Task: estimate the r2SCAN+rVV10 result for an F atom (bonded to 2 Ti of the surface) of reacted F2 (split into 2 × F (on Ti)) on clean anatase TiO2(101) surface (at a coverage of 0.86/nm²) (remark: other products may be lower).
Answer: shortest F–Ti bond length to the surface 1.97 Å, longest F–Ti bond length to the surface 2.01 Å and vertical position with respect to the top non-H surface atom prior to adsorption 0.1 Å